Computed values

formula	symmetry	system	theory	remark	surface energy [J/m²]	lab value
RaBe2P2	I4/mmm	(100) surface, 7.5 Å film	PET-MAD-S 1.6 (machine-learned potential)	-	0.71	-
rutile TiO2	P42/mnm	(001) surface, 4.4 Å film	DFT-r2SCAN	-	2.26	TiO2 (rutile, P42/mnm): mean surface energy 2.2 J/m² (anhydrous surface)
MgLa2Zn	P4/mmm	(110) surface, 8.0 Å film	HISS	doubtful: it includes the strain energy of another functional's geometry	0.85	-
NaHgSe	C2/m	(010) surface, 13.4 Å film	HSE12	doubtful: it includes the strain energy of another functional's geometry	0.19	-
Ag7Pt3(110) surface	Pmm2	6.9 Å thick	vdW-DF-cx	doubtful: it includes the strain energy of another functional's geometry	1.53	-
Co2CuAs2O8(001) surface	P-1	12.4 Å thick	DFT-PBEsol	-	0.32	-
Al3Cu2Ru(110) surface	P4/mmm	12.8 Å thick	DFT-PBEsol	-	1.64	-
Li2TiN2	P-3m1	(11-20) surface, 4.6 Å film	DFT-HSE06	-	2.10	-
baria (BaO)	P63/mmc	(10-10) surface, 11.7 Å thick	rigid-ion Morse (force field)	-	0.46	-
AlY6Te2(10-10) surface	P-62m	14.2 Å thick	DFT-HSE06	doubtful: it includes the strain energy of another functional's geometry	0.65	-
CuAuZr(11-20) surface	P-6m2	8.9 Å thick	DFT-r2SCAN	-	1.94	-
Sn4Ti6Hf(10-11) surface	R-3m	14.3 Å thick	PET-OMat-S (machine-learned potential)	-	1.51	-
AgCs2Cl7(010) surface	I4/mmm	15.1 Å thick	PBEsol+D3(BJ)	doubtful: it includes the strain energy of another functional's geometry	0.23	-
CdZn3Te4	R3m	(11-20) surface, 8.7 Å film	PBEsol+D3	doubtful: it includes the strain energy of another functional's geometry	0.45	-
Sn2SrCs2S4(100) surface	C2/m	7.9 Å thick	DFT-PBEsol	-	0.17	-
AgBaSeF(100) surface	P4/nmm	8.6 Å thick	DFT-r2SCAN	-	0.62	-
MoZn3	P63/mmc	(0001) surface, 15.5 Å film	optB86b-vdW	doubtful: it includes the strain energy of another functional's geometry	1.91	-
Fe2MoV(110) surface	P4/mmm	7.7 Å thick	DFT-r2SCAN	-	3.07	-
Sn2In6Mg(0001) surface	P-3m1	9.9 Å thick	DFT (LDA)	doubtful	0.61	-
Ca3Zn4	Immm	(010) surface, 8.8 Å film	DFT-PBEsol	-	0.90	-
CrNi5Zn4	P4/mmm	(110) surface, 3.6 Å film	DFT-PBEsol	-	2.08	-
NiPdCa3(010) surface	P21/m	6.2 Å thick	PET-OMat-S (machine-learned potential)	-	0.61	-
Ga6PAs5(100) surface	C2	17.9 Å thick	HSE12	doubtful: it includes the strain energy of another functional's geometry	0.70	-
V2NiS4(001) surface	C2/m	15.6 Å thick	vdW-DF2	doubtful: it includes the strain energy of another functional's geometry	1.75	-